Crystal  Symmetry  Case  Functional  Remark  CBM depth below vacuum [eV]
InVO₄-V(001) surface  -  7.4-Å-thick slab  r²SCAN  -  4.84
BaMoF₆(112̄0) surface  R3̄m  7.5-Å-thick slab  r2SCAN+D3(BJ)-ATM  -  4.87
In₅PAs₄(010) surface  Imm2  10.7-Å-thick slab  r2SCAN+D3(BJ)  -  4.07
Ti₂GeO₆(010) surface  C2/c  12.3-Å-thick slab  r²SCAN  -  3.26
ScSbSe₂Te  Cm  two-dimensional structure, 1-layer  HISS+SOC  doubtful  3.52
CaPuO₄(112̄0) surface  R3̄m  5.8-Å-thick slab  HSE  doubtful  5.43
AgTaO3  P4/mbm  (101) surface, 9.6 Å film  HSE  -  3.58
AlNbO₄(110) surface  I4₁md  9.1-Å-thick slab  r2SCAN+D3(BJ)  -  5.03
KAg₃Te₂(110) surface  C2/m  4.3-Å-thick slab  GGA-PBEsol  -  2.73
GaO(010) surface  Immm  9.9-Å-thick slab  HISS  -  2.34
BaSnS₃(010) surface  Pnma  5.9-Å-thick slab  r²SCAN  -  3.58
SrCaMgP₂(110) surface  Cmc2₁  8.2-Å-thick slab  rev-vdW-DF2  -  2.41